[r²SCAN+rVV10] Co4GeSi (No. 187): formation energy = -0.06 eV per atom
[PBEsol] Fe3AlH (Pm-3m), spins ferromagnetic: density of states within about 0.4 eV of the Fermi level = 0.770 states/eV per atom, spin polarisation near the Fermi level = -63.59 %, largest spin moment on one atom = 2.062 μB
[PBEsol] CdHgZn6S8 (cadmium mercury zinc sulfide) (No. 156), +6.75% shear deformation between [11-20] and [1-100]: hole mass (harmonic mean over directions) = 0.434 m_e, energy relative to the unstrained cell = 7.892 meV/atom, shear stress = 1.803 GPa
[WC] CsAg3O2 (P-3m1): computed band gap = 1.39 eV
[rVV10] W2Re2SSe7 (No. 6): density of states within about 0.4 eV of the Fermi level = 0.391 states/eV per atom
[r2SCAN] Ag2Mn3BiO8 (silver manganese bismuth oxide) (No. 166): largest spin moment on one atom = 3.330 μB
[PBEsol] 2H delafossite silver aluminium oxide, under biaxial strain of +1.5% in the (0001) plane: lowest optical phonon at the zone centre (negative if imaginary) = 48.87 cm⁻¹, mean electronic relative permittivity = 5.863, long-wavelength refractive index (mean over directions) = 2.421, birefringence (extraordinary less ordinary index) = -0.169
[PBEsol] intermetallic FeCo2Ni4Au (No. 25), under biaxial strain of -1% in the (100) plane: magnetic moment = 1.01 μB per atom
[optB88-vdW] TiSSe (P2/m) (remark: doubtful): density of states within about 0.2 eV of the Fermi level = 0.200 states/eV per atom
[r2SCAN] Ta4C3Si (No. 194) (remark: without LO-TO splitting): highest zone-center phonon = 667 cm⁻¹
[GFN1-xTB (tight binding)] WMoS3Se (No. 156), (0001) biaxial strain, ε∥ = +1%, ε⊥ = 0: energy relative to the unstrained cell = 2.247 meV/atom, mean in-plane stress, positive in tension = 1.990 GPa
[PBEsol] Sn2Ge3Si3 (No. 156), under 2 GPa: volume = 23.7 Å³ per atom